PBE+D3(BJ) gives a neutral S-site vacancy (V_S) (site 5 of 6) in W5S6Se4 (Cm, monoclinic) (30-atom supercell, elemental reference states) an E_form of 3.5 eV.
LDA gives a neutral H interstitial in AlB3N4 (Pm) (32-atom cell, from the pure elements) (remark: doubtful: it includes the strain energy of another functional's geometry) an E_form of 2.3 eV.
LDA predicts that a neutral Ga-on-As antisite (Ga_As) (site 1 of 5) in Ga4AlAs5 (Cm, monoclinic) (30-atom supercell, elemental reference states) has an E_form of 2.1 eV.
SevenNet-l3i5 (machine-learned potential) gives a neutral P-on-Al antisite (next to 4 P) in GaAl5AsP5 (Pmm2) (24-atom cell, from the pure elements) an E_form of 2.4 eV.
PET-OMat-S (machine-learned potential) gives a neutral Ta-on-Nb antisite (Ta_Nb) in Li2TaNbO6 (R3, rhombohedral) (40-atom supercell, elemental reference states) an E_form of -1.2 eV.
PBEsol predicts that a neutral Cu interstitial in HgZnO2 (R3m) (28-atom cell, from the pure elements) has an E_form of 0.4 eV.
PBEsol gives a neutral Ga-site vacancy (V_Ga) (site 2 of 2) in Ga2AlSb3 (P3m1, trigonal) (24-atom supercell, elemental reference states) (remark: doubtful) an E_form of 1.9 eV.
PET-MAD-S 1.6 (machine-learned potential) gives a neutral Te-on-Se antisite in a sheet of HfSeTe (36-atom cell, from the pure elements) an E_form of 0.8 eV.
optB88-vdW predicts that a neutral Li interstitial in PbSe (I4/mmm) (under +1% of biaxial strain in the (001) plane, 32-atom cell, Se-rich) (remark: doubtful: it includes the strain energy of another functional's geometry) has an E_form of -0.5 eV.
r²SCAN+D3(BJ) gives a neutral Cd-site vacancy (V_Cd) in Cd3Zn3TeS2Se3 (P31m, trigonal) (36-atom supercell, elemental reference states) (remark: doubtful: it includes the strain energy of another functional's geometry) an E_form of 3.8 eV.
r2SCAN gives a neutral Mg vacancy (site 2 of 2) in Mg3Zn2O5 (R-3m) (40-atom cell, from the pure elements) (remark: doubtful: it includes the strain energy of another functional's geometry) an E_form of 7.9 eV.
PBEsol gives a neutral Sb-site vacancy (V_Sb) (next to 4 In) in In4BAs2Sb3 (Cm, monoclinic) (30-atom supercell, elemental reference states) an E_form of 1.2 eV.
r2SCAN predicts that a neutral Cu vacancy (next to 5 Al and 7 Cu) in Cu3Al (P21/m) (32-atom cell, Cu-rich) (remark: doubtful: it includes the strain energy of another functional's geometry) has an E_form of 0.9 eV.
vdW-DF-C09 gives neutral O in an interstitial position (O_i) in copper thiochromite (I41/amd, tetragonal) (28-atom supercell, elemental reference states) (remark: doubtful: it includes the strain energy of another functional's geometry) an E_form of -0.3 eV.
MACE-MPA-0 (machine-learned potential) gives a neutral Na-site vacancy (V_Na) (next to 4 Bi and 4 Na) in cubic sodium bismuthide (in the bismuth-rich limit, using a cell of 32 atoms) an E_form of -0.2 eV.
SCAN gives neutral H in an interstitial position (H_i) in TiWMoC2 (R3m, rhombohedral) (35-atom supercell, elemental reference states) (remark: doubtful: it includes the strain energy of another functional's geometry) an E_form of -0.4 eV.